We ran HSE06 on r2SCAN geometries on an H atom (neighbours Ga at 1.59 Å (which has 3 O), In at 2.39 Å (5 O); nearest O at 2.30 and 2.60 Å) at an O vacancy holding one H (charge -1; as H on metal; the missing O was bonded to 1 In, 2 Ga and 1 Zn; nearest metals Ga at 1.8 Å, Ga at 2.1 Å, In at 2.3 Å, Zn at 2.4 Å and In at 3.7 Å) in InGaZnO4 in the amorphous phase (remark: such values missed their lab check, which had only other elements; a learned potential made the glass; metals trap two of the electrons, and in HSE06 such forms are almost never as stable as charge +1) and found that its ²H C_Q is 0.069 MHz and its quadrupolar asymmetry is 0.06.